Task: estimate the r2SCAN with HSE06's shift result for glassy (SiO2)0.641(K2O)0.192(P2O5)0.09(GeO2)0.077 (remark: a learned potential made the glass).
Answer: calculated band gap energy by the Tauc method 5.76 eV and refractive index (633 nm) 1.475

Task: estimate the r2SCAN with HSE06's shift result for glassy Hf0.78Al0.22O0.76N0.76 (remark: a learned potential made the glass).
Answer: calculated band gap energy by the Tauc method 3.36 eV and refractive index (633 nm) 2.395

Task: estimate the r2SCAN meta-GGA result for glassy C38N36Si26 (ρ = 2.742 g/cm³) (remark: a learned potential made the glass).
Answer: low-frequency dielectric constant 10.7

Task: estimate the r2SCAN with HSE06's shift result for glassy (ZrO2)0.5(PbO)0.25(TiO2)0.25 (remark: a learned potential made the glass).
Answer: calculated band gap energy by the Tauc method 4.01 eV and refractive index (633 nm) 2.270

Task: estimate the r2SCAN with HSE06's shift result for glassy As20Sb50Te9S21 (at.%) (remark: a learned potential made the glass; this method failed a lab check: Tauc gap, between like materials).
Answer: calculated band gap energy by the Tauc method 0.520 eV

Task: estimate the r2SCAN+rVV10 result for amorphous Hf80Lu20 oxynitride with 50% N (remark: a learned potential made the glass).
Answer: gravimetric density 10.02 g cm⁻³, E-modulus 150 GPa, average cation coordination number 5.80, average bond distance 2.158 Å and E_form -2.70 eV per atom

Task: estimate the r2SCAN+rVV10 result for glassy C95H5 (ρ = 3.355 g/cm³) (remark: a learned potential made the glass).
Answer: E-modulus 917 GPa, ⟨CN⟩ 3.87, average bond distance 1.524 Å, E_form 0.564 eV per atom and pressure 21 GPa

Q: What does r2SCAN+rVV10 give for glassy La0.5Zr0.5O1.17N0.39 (remark: a learned potential made the glass)?
A: The gravimetric density is 5.828 g cm⁻³, the E-modulus is 96.8 GPa, the average cation coordination number is 6.07, the average bond distance is 2.328 Å and the E_form is -3.14 eV per atom.

Task: estimate the HSE06 hybrid DFT result for amorphous Si72Mg28 oxynitride with 16% N (remark: a learned potential made the glass).
Answer: calculated gap with tail states 4.54 eV

Q: What does r2SCAN meta-GGA give for amorphous Ge50Se50 (remark: a learned potential made the glass)?
A: The low-frequency dielectric constant is 20.0.

Task: estimate the r2SCAN with HSE06's shift result for glassy (PbO)0.581(Bi2O3)0.163(TeO2)0.256 (remark: a learned potential made the glass).
Answer: calculated band gap energy by the Tauc method 3.08 eV and refractive index (633 nm) 2.219

Task: estimate the r2SCAN meta-GGA result for melt-quenched amorphous Cu64La25Ni11 (at.%) (remark: a learned potential made the glass).
Answer: gravimetric density 7.644 g cm⁻³, average bond distance 2.862 Å and E_form -0.102 eV per atom

Task: estimate the r2SCAN meta-GGA result for glassy (ZrO2)0.5(TiO2)0.3(PbO)0.2 (remark: a learned potential made the glass).
Answer: low-frequency dielectric constant 23.9

Q: What does r2SCAN+rVV10 give for glassy (Bi2O3)0.538(PbO)0.462 (remark: a learned potential made the glass)?
A: The gravimetric density is 8.102 g cm⁻³, the E-modulus is 30.1 GPa, the average cation coordination number is 4.45, the average bond distance is 2.261 Å and the E_form is -1.23 eV per atom.

Q: What does r2SCAN meta-GGA give for amorphous Si73P20B7 oxide (remark: a learned potential made the glass)?
A: The low-frequency dielectric constant is 4.04.

Q: What does r2SCAN with HSE06's shift give for glassy TiO2–BaO (81 mol% TiO2, 19 mol% BaO) (remark: a learned potential made the glass)?
A: The calculated band gap energy by the Tauc method is 4.29 eV and the refractive index (633 nm) is 2.211.

Q: What does r2SCAN with HSE06's shift give for glassy (SiO2)0.773(B2O3)0.129(K2O)0.098 (remark: a learned potential made the glass)?
A: The calculated band gap energy by the Tauc method is 7.06 eV and the refractive index (633 nm) is 1.466.

Task: estimate the a learned potential result for glassy (SiO2)0.545(Al2O3)0.254(SrO)0.201.
Answer: specific mass 2.848 g cm⁻³, atomic number density 71.41 atoms/nm³ and average cation coordination number 4.574

Task: estimate the r2SCAN with HSE06's shift result for amorphous Si69B31 oxide (remark: a learned potential made the glass).
Answer: calculated band gap energy by the Tauc method 8.43 eV and refractive index (633 nm) 1.465

Task: estimate the r2SCAN with HSE06's shift result for glassy Ge35Sb32S33 (at.%) (remark: a learned potential made the glass; this method failed a lab check: Tauc gap, between like materials).
Answer: calculated band gap energy by the Tauc method 0.548 eV

Task: estimate the r2SCAN with HSE06's shift result for glassy Ga20Ge18S62 (at.%) (remark: a learned potential made the glass).
Answer: refractive index (1550 nm) 2.227

Q: What does r2SCAN with HSE06's shift give for glassy Ge9P12Te41S38 (at.%) (remark: a learned potential made the glass)?
A: The refractive index (1550 nm) is 3.402.

Task: estimate the r2SCAN meta-GGA result for amorphous Ti90W10 oxide (remark: a learned potential made the glass).
Answer: low-frequency dielectric constant 29.6

Task: estimate the r2SCAN with HSE06's shift result for glassy N55Si45 (ρ = 2.714 g/cm³) (remark: a learned potential made the glass; this method failed a lab check: refractive index).
Answer: refractive index (633 nm) 2.156